[DD-PBE0 on HSE06 geometries] monoclinic ZrO2 in P21/c, Nb on Zr's site next to a vacancy of O, charge 0, spin 1/2, on the O site with 4 Zr at a mean 2.21 Å, about C1 symmetry, nucleus: Zr with 6 O at 2.03 to 2.31 Å, 3.35 Å from the atom with the most spin (remark: hardly checked against measurements for such a metal; the isotropic part lacks core polarization): ⁹¹Zr dipolar hyperfine term T (A∥ = a_iso + 2T) = 1.55 MHz
[r2SCAN on HSE06 geometries] HZO in Pc, no. 7, fluorine atom occupying an oxygen lattice site neighboring an yttrium atom occupying a hafnium lattice site (F_O–Y_Hf), polar orthorhombic phase, Hf and Zr in alternate (001) planes, charge +1, spin 1/2, on the O site with 2 Hf and 1 Zr at a mean 2.11 Å, about C1 symmetry, nucleus: Zr with 7 O at 2.09 to 2.26 Å, 2.12 Å from the atom with the most spin (remark: a lower, rearranged state exists; the isotropic part lacks core polarization; in a test radical the isotropic part was over 25% off the all-electron value): ⁹¹Zr dipolar hyperfine term T (A∥ = a_iso + 2T) = 0.29 MHz